{"formula": "Ge2HfO16Si3Sn2", "sg": "Pmm2", "xc": "DFT (PBE)", "remark": "doubtful: it includes the strain energy of another functional's geometry", "SnGeSi2O8–SnGeHf2O8 mixing energy (Imm2 endmembers as reference) [meV per atom]": 32.62}